First-principles data

Compound, Space group, Theory, Result
InLa3Te6(110) surface, Cmc2_1, r²SCAN+rVV10, surface energy 0.50 J/m2
AsIZn2, I-42d, "AMSET without the carriers' screening of phonons (r²SCAN's bands fitted to HSE06's, with spin-orbit coupling)", AMSET thermopower at n = 10¹⁹ cm⁻³ and T = 900 K -203 μV/K; intrinsic electron–polar-phonon scattering rate at 900 K 192.3 per ps; relative contribution of polar optical phonons to electron scattering in the pure crystal at 900 K 94 %; electrical conductivity σ calculated with AMSET for 10¹⁹ cm⁻³ electron doping at 900 K 74 S/cm